Q: What does r2SCAN+rVV10 give for the ligand transfer F* + Si(CH3)4 → CH3* + SiF(CH3)3, which hands CH3 to a top Si atom (originally bonded to 3 O and 1 F) on non-crystalline SiO₂ with 4.1 F atoms per square nanometre (1.45 nm² surface cell) (remark: one patch of a glass that a learned potential made)?
A: The zero-point correction to the activation barrier (from the adsorbed state) is -0.02 eV, the zero-point correction to the transition-state energy (relative to the separated reactants) is -0.02 eV, the zero-point correction to the adsorption energy before reaction is 0 eV and the zero-point correction to the reaction energy (from the separated reactants to the separated products) is 0.00 eV.

Task: estimate the r2SCAN+rVV10 result for the reaction GeH4(g) + H* → GeH3* + H2(g) (exchange with a surface group; the molecule's Ge atom gives one of its own H atoms to the leaving group, and takes the surface's) at a surface Si atom on H-covered Si(110) (1.25 nm² cell).
Answer: zero-point correction to the activation barrier (from the adsorbed state) -0.12 eV, zero-point correction to the transition-state energy (relative to the separated reactants) -0.09 eV, zero-point correction to the adsorption energy before reaction 0.03 eV and zero-point correction to the reaction energy (from the separated reactants to the separated products) -0.10 eV

Q: What does r2SCAN+rVV10 give for the reaction PH2* → PH* + H* (decomposition of an adsorbed fragment; the group's H moves to a surface Si atom that is two bonds from its site, and its P atom bonds to a surface Si atom that is bonded to its site) at the two atoms of one dimer (Si-PH2 and Si-H) on otherwise clean Si(001)-2×1, with one Ge atom just under the site (2.36 nm² cell) (remark: a bare dimer is flat rather than buckled in some state)?
A: The zero-point correction to the activation barrier is -0.11 eV and the zero-point correction to the reaction energy is 0.00 eV.

Task: estimate the r2SCAN+rVV10 result for the reaction H(g) + Cl* → HCl(g) (abstraction by a radical) at a surface Ge atom on Cl-terminated Ge(111) (1.25 nm² surface cell).
Answer: zero-point correction to the activation barrier (from the adsorbed state) 0.00 eV, zero-point correction to the transition-state energy (relative to the separated reactants) 0.01 eV, zero-point correction to the adsorption energy before reaction 0.01 eV and zero-point correction to the reaction energy (from the separated reactants to the separated products) 0.15 eV